Calculated properties

r2SCAN + T-matrix and Boltzmann transport run on rhombohedral ZnInGaO₄ (R3m, no. 160), iron dopant on a gallium site, modeled as ordered, net defect charge +1 e, 2S = 4, defects at 1 × 10²⁶ m⁻³, scattering by free carriers omitted (remark: this method missed its lab check on dopants that give free carriers; the defect's scattering is probably a little low; leaves out scattering by the defect's spin or reorientation; the change in the bonds probably reaches beyond the atoms calculated; the real, disordered material conducts heat much less well) finished: mean phonon-defect scattering rate (1 THz) = 0.053 ns⁻¹, mean phonon-defect scattering rate (1.5 THz) = 0.24 ns⁻¹
ωB97M-V without VV10//ωB97X-D3(BJ) run on gaseous LaCl3(thf), name: trichloro(tetrahydrofuran)lanthanum finished: dipole moment = 6.51 D
GGA-PBEsol run on polar orthorhombic (Pca21) HfO2 with Y on 6.25% of the cation sites and Nb on 6.25% of the cation sites, (001) film at -2% biaxial strain, one quasi-random Hf28Y2Nb2O64 cell, lowest unconstrained path found for polarization reversal in 32 formula units (remark: not checked against measurements; the path passes a structure below both polar states) finished: switching barrier = 29.1 meV per formula unit
r2SCAN on HSE06 geometries run on alpha-Al₂O₃, chlorine dopant on an oxygen site paired with a silicon dopant on an aluminum site, charge +1, spin 1/2, about C1 symmetry, nucleus: O with 1 Si at 1.72 Å and 3 Al at 1.89 to 2.15 Å, 1.72 Å from the atom with the most spin (remark: this charge is never the stable one; the sign means little, as η is near 1) finished: quadrupole coupling eQVzz/h of ¹⁷O = -2.99 MHz
DD-PBE0 on HSE06 geometries run on hexagonal La₂O₃ (P3̄m1, no. 164), zinc dopant on a lanthanum site, charge +1, spin 1, about Cs symmetry, nucleus: O with 1 Zn at 2.00 Å and 3 La at 2.45 to 2.63 Å, 3.1 Å from the atom with the most spin (remark: a lower, rearranged state exists) finished: isotropic ¹⁷O hyperfine coupling a = -4.16 MHz, axial ¹⁷O hyperfine coupling b (A∥ = a + 2b) = -3.81 MHz, quadrupole coupling eQVzz/h of ¹⁷O = -2.73 MHz, net spin on the atom (in its Voronoi cell) = 0.073 electrons
r2SCAN ΔSCF on r2SCAN+rVV10 geometries run on NH/TiN(111) (1 ML, bulk-continuation N sites), O atom (bonded to C) of intact adsorbed CO, adsorbate coverage of 1.08 per nm² (remark: not checked against measurements; an idealized termination; a bond of the surface opens) finished: initial-state part of the O 1s shift (relative to O bonded to C in gaseous CO, after adding the adsorbate-free surface's work function) = -2.08 eV
PBEsol ΔSCF on r2SCAN+rVV10 geometries run on bare θ-TaN(0001), ending in Ta, surface Ta atom (bonded to H and 3 N, and to Si of the adsorbate; level with the adsorbate-free surface's top heavy atom) beside reacted SiMe3(NMe2) (split into C4H12NSi (on Ta), CH2 (on Ta) and H (on Ta)), adsorbate coverage of 1.12 per nm² (remark: its lab check passed, but had no case like this; the surface is metastable, as it has a lower form; its calibration, in a metal, may not carry over; other products may be lower) finished: core-level Ta 4f7/2 binding energy (from the Fermi level, calibrated to one measured line) = 22.54 eV
r2SCAN+rVV10 run on Mg/W co-substituted Pca2₁ Hf₀.₅Zr₀.₅O₂ (Mg on 3.12% of cation sites, W on 3.12% of cation sites), zero stress, single Hf₁₅Zr₁₅MgWO₆₄ SQS, homogeneous polarization switching via the tetragonal phase (remark: this method missed its lab check; the tetragonal structure is no minimum here, so the path may pass by others; real films switch at far lower fields) finished: intrinsic coercive field from the path's steepest slope (forward) = 13.0 MV/cm, intrinsic coercive field from the path's steepest slope (backward) = 12.8 MV/cm
rev-vdW-DF2 run on bare Ti(0001), ordered monolayer of the amine C12H27N (R-NH2 → RNH2*, R = dodecyl), 4.49 molecules per nm², 1 per cell (remark: this kind of calculation missed its lab check; r2SCAN+rVV10's magnetism here may be an artefact; without spin, though the layer may be magnetic) finished: monolayer thickness (from the uncoated surface's top atom to the molecules', not counting H) = 15.0 Å
LAK on r2SCAN geometries run on amorphous ternary oxide containing indium and zinc in a mole ratio of 2 to 1, O atom (bonded to 3 In and 1 Zn; 3.63 Å from the defect) at an O vacancy (charge +2; the missing O was bonded to 4 In; nearest metals In at 2.4 Å, In at 2.4 Å, In at 2.7 Å, In at 2.9 Å and Zn at 3.6 Å) (remark: such values missed their lab check; a learned potential made the glass) finished: quadrupole coupling C_Q of ¹⁷O = -1.76 MHz
GGA-PBEsol run on Si0.5Ge0.5(100), with OH on each dimer's Si and H on its Ge, on alternate sides of the row, band of the rock of CH3 bonded to Si (the highest in wavenumber of 3 such; 3 modes per cell) at the reacting site after the step O-H* + SiMe3(NMe2) → O-SiMe3* + HNMe2, 1.2 nm² cell (remark: not checked against measurements; one random arrangement of the alloy; the product may have lower forms; rough, from few k-points) finished: infrared intensity (per cell, summed over both in-plane directions) = 480 km/mol
RPBE on r2SCAN geometries run on cubic RuSi (Pm3̄m, no. 221), solute Pt atoms, chemical potentials bounded by the elemental phases or spontaneous vacancy formation, competing compounds not considered (remark: not checked against measurements) finished: equilibrium activation energy of diffusion as an interstitial, from its most stable site (Ru-rich) = 7.07 eV, equilibrium activation energy of diffusion as an interstitial, from its most stable site (Si-rich) = 7.54 eV
r2SCAN on HSE06 geometries run on AlN, silicon dopant on an aluminum site paired with a nitrogen interstitial, charge +1, spin 1/2, about Cs symmetry, nucleus: Al with 5 N at 1.90 to 2.17 Å, 2.17 Å from the atom with the most spin (remark: the sign means little, as η is near 1) finished: quadrupole coupling eQVzz/h of ²⁷Al = -3.44 MHz
r2SCAN+rVV10 run on single Ru adatom on 1 ML pseudomorphic Zn/Cu(100) (remark: not checked against measurements; a lower site may have been missed; the adatom is metastable, as it's lower once it enters or rearranges the surface; the adatom is partly embedded, or the surface buckles under it; probably depends on the cell's size; functionals disagree on its spin; the added element's arrangement is assumed) finished: barrier for exchange with a surface atom = 0.599 eV
ωB97M-V//ωB97X-D3(BJ) run on gas-phase dissociative ionization e⁻ + ScEt2(NH2) → ScEt2 + NH2⁺ + 2 e⁻ (remark: not checked against measurements) finished: thermochemical threshold energy at 0 K = 15.57 eV
GGA-PBEsol run on cubic CoSi₂ (Fm3̄m, no. 225), randomly distributed substitutional Pd on Co sites, defect-to-lattice-site ratio 2.9:100, corresponding to 9% of the cobalt positions finished: typical distance from Pd to the nearest Pd = 3.83 Å, typical distance from Pd to the nearest Co = 3.77 Å, typical distance from Pd to the nearest Si = 2.42 Å, typical distance from Co to the nearest Co = 3.75 Å, typical distance from Co to the nearest Si = 2.28 Å, typical distance from Si to the nearest Si = 2.60 Å